{"formula": "H4NF", "sg": "P63mc", "case": "+4.5% shear strain between [1-100] and [0001]", "xc": "PBE", "total (electronic + ionic) dielectric constant": 4}
{"formula": "rhombohedral ordered AlP0.8As0.2", "sg": "No. 160", "case": "using the Ga5P4As cell parameters", "xc": "PBE", "total (electronic + ionic) dielectric constant": 11}